Calculated properties

r2SCAN gives an oxygen vacancy next to silicon on the hafnium site in ordered Hf0.5Zr0.5O2 (Pc) (polar orthorhombic phase, Hf and Zr in alternate (001) planes, charge -2, at a 3-fold site of O, C1 symmetry, atom: the defect's Si, with 2 O, 1 Zr and 1 Hf as neighbours) a maximum eigenvalue of the atom's 3×3 on-site Hessian block (all other atoms frozen) of 22.4 eV/Å², an on-site IFC (intermediate axis, other atoms fixed) of 19.7 eV/Å² and an on-site force constant along the softest direction (all other atoms fixed) of 5.16 eV/Å².
PBEsol ΔSCF on r²SCAN+rVV10 geometries predicts that an O atom (bonded to H and C, and to Ga of the surface) of intact adsorbed MeOH on bare GaN(10-10) (coverage 1.01 per nm²) (remark: its lab check passed, but had no case like this; at best metastable, as a reacted form is lower) has an O 1s binding energy (referenced to the vacuum level of the adsorbate-free surface, calibrated to one measured line) of 539.45 eV.
r²SCAN ΔSCF on r²SCAN+rVV10 geometries gives a C atom (bonded to 2 H and O, and to Si of the surface) of intact adsorbed HCHO on bare NiSi(010), in the setting Pnma, whose b is the shortest axis (coverage 0.89 per nm²) (remark: its lab check passed, but had no case like this; the thin slab distorts; the surface is metastable, as it has a lower form) an E_B(C 1s) (E_F = 0, calibrated to one experimental line) of 285.05 eV.
r²SCAN-D4//ωB97X-D3(BJ) predicts that the dissociation of gaseous MoCl5(NiPr2) into MoCl5 and NiPr2 (remark: not checked against measurements) has a dissociation energy at 0 K of 1.06 eV.